Q: What does DFT-r2SCAN give for Ti3Ru3Pt2 (P2/m)?
A: The bulk modulus is 235 GPa.

Q: What does DFT-r2SCAN give for NdIr2Si2 (I4/mmm)?
A: The bulk modulus is 171 GPa.

Q: What does DFT-r2SCAN give for L12 YPt3 (Pm-3m)?
A: The bulk modulus is 186 GPa.

Q: What does DFT-r2SCAN give for orthorhombic Y5Pt2In4 (No. 55)?
A: The bulk modulus is 76 GPa.